First-principles data

- YAsTe (Pnma, No. 62): DFT (r2SCAN) average volume per atom 26 Å³/atom
- NbNiNO (P4/nmm, No. 129): hybrid DFT (HSE06) average volume per atom 9 Å³/atom
- Bi2Si3O9 (P6_3/m, No. 176), -1.5% isotropic strain within the (10-10) plane: DFT (PBEsol) average volume per atom 13 Å³/atom
- Ni3AgSb2Bi (Cm, No. 8), uniaxial [001] strain of +0.75%: PET-MAD-S 1.6 (machine-learned potential) average volume per atom 18 Å³/atom